DFT results

Compound  Symmetry  System  Functional  Remark  Result
the gas-phase dissociation Zr(SMe)4 → Zr(SMe)3 + SMe  -  -  r2SCAN-D4//ωB97X-D3(BJ)  not checked against measurements  bond dissociation energy at 0 K 3.57 eV
an interstitial O2 molecule in amorphous In-Zn oxide (In:Zn = 5:1)  -  at a site beside a void where it rests at charge 0 as a triplet O2 molecule, with O bonded to no metal, and O bonded to no metal, Fermi level at the conduction band minimum, against O2 gas  HSE06 (relaxed in HSE06)  a learned potential made the glass; not checked against measurements, and a related check on crystals missed; without dispersion; one site in one model  formation energy (charge 0) 1.52 eV; formation energy (charge -1) 1.36 eV; formation energy (charge -2) 1.34 eV
the gas-phase dissociative ionization e⁻ + Bi(SiH3)3 → Bi(SiH3)2⁺ + SiH3 + 2 e⁻  -  -  B2GP-PLYP-D3(BJ)//ωB97X-D3(BJ)  not checked against measurements  thermochemical threshold energy at 0 K 9.75 eV
the aqueous reaction HCl + Zr(OH)3(OZr(OH)3) → ZrCl(OH)3 + Zr(OH)4  -  undissociated molecules at 1 mol/L in pure water, no explicit solvent  ωB97M-V/SMD//B3LYP-D4  checked against only a few measurements  Gibbs energy of reaction at 25 °C -37.3 kJ/mol; electronic energy of reaction -23.3 kJ/mol
AlN(10$\bar{1}$0) slab with each top Al terminated by a single NH$_2$ and each top N by a single H  -  C atom (in C3H9Si; bonded to 3 H and Si; one of 3 alike) of the adsorbed product of the step N-H* + SiMe3(NMe2) → N-SiMe3* + HNMe2, at a coverage of 1.08/nm²  HSE06 ΔSCF on r2SCAN+rVV10 geometries  its lab check passed, but had no case like this; the product may have lower forms  core-level C 1s binding energy (from the vacuum level of the adsorbate-free surface, calibrated to one measured line) 288.37 eV
Ba-doped polar orthorhombic ZrO$_2$ (Pca2₁) with Ba on 3.12% of cation sites and charge-compensating vacancies on 1.56% of O sites  -  (001) film, +1% epitaxial strain, one Zr$_{31}$BaO$_{63}$ SQS supercell  DFT-PBEsol  not checked against measurements  theoretical band gap (counting any defect levels) 3.6 eV
trisilylamine adsorbed on Si(100)-(2×1), with one NH2 and one H on each dimer, and every NH2 on the same side of the row  -  0.85 intact molecules per nm²  HSE06-D3//r2SCAN+rVV10  not checked against measurements  adsorption energy (negative if bound) -0.71 eV
gaseous SiCl2(OH)  -  name: dichloro(hydroxo)silicon  r2SCAN-D4//ωB97X-D3(BJ)  not checked against measurements  vertical ionization energy 8.91 eV; adiabatic ionization energy 7.63 eV; vertical electron affinity 1.22 eV; adiabatic electron affinity 2.33 eV; anion vertical detachment energy 3.32 eV
MFM capacitor at V = 0 (film: Pca21 Hf$_{0.5}$Zr$_{0.5}$O$_2$ (111), both electrodes: Ru (0001))  -  6 cation planes thick, ordered alloy, at +2% biaxial strain, hcp Ru strained to fit the film, abrupt single-domain model, polarization counted from cubic fluorite, at the interface that the polarization points away from  r2SCAN+rVV10  not checked against measurements  areal density of contacts from the film's O to the electrode's Ru 10.6 per nm²; shortest length of contacts from the film's O to the electrode's Ru 1.97 Å; mean length of contacts from the film's O to the electrode's Ru 2.15 Å; areal density of contacts from the film's Zr to the electrode's Ru 17.0 per nm²; shortest length of contacts from the film's Zr to the electrode's Ru 2.93 Å; mean length of contacts from the film's Zr to the electrode's Ru 3.41 Å
trigonal W$_2$C  P$\bar{3}$1m, trigonal  cobalt diffusion via vacancies, on the W sublattice, in a pair with one W vacancy  HSE06 on r2SCAN geometries  a hybrid on so coarse a k-mesh is unreliable in a metal  magnetic moment of Co (at the transition state) 1.85 μB
the reaction 3 RhSi(s) + RhH(PF3)4(g) → 4/3 Rh2P(s) + 4/3 RhP2(s) + 3 SiF4(g) + 1/2 H2(g)  -  -  RPBE//rev-vdW-DF2  this method missed its lab check, putting depositions too far uphill  electronic reaction energy -8.40 eV; reaction free energy with each gas at 1 bar (200 °C) -9.88 eV; reaction free energy with each gas at 1 bar (300 °C) -10.16 eV; reaction free energy with each gas at 1 bar (400 °C) -10.43 eV
aqueous equilibrium [Sb(OH)4]⁻ + C2H2O4 ⇌ [Sb(C2O4)(OH)2]⁻ + 2 H2O  -  ligand, in any protonation state: oxalate  ωB97M-V/SMD//B3LYP-D4 with 12 explicit outer waters  not checked against measurements, and ωB97M-V/SMD's mean absolute error on binding constants is 1.8 log units  log10 of the equilibrium constant at 25 °C 16.2; standard Gibbs energy of reaction at 25 °C -92.4 kJ/mol